DFT results

formula	symmetry	case	method	remark	eigenvalue of A(²⁹Si) closest to zero [MHz]	median-magnitude eigenvalue of A(²⁹Si) [MHz]	largest-magnitude principal value of the ²⁹Si hyperfine tensor [MHz]
4H-SiC	P63mc	palladium incorporated on the silicon sublattice, 4H polytype, charge -1, spin 3/2, on the hexagonal site of Si, about C3v symmetry, nucleus: Si with 4 C at 1.87 to 1.89 Å, 6.18 Å from the atom with the most spin, mean of 3 alike	HSE06	the isotropic part lacks core polarization	-2.02	-2.03	-2.60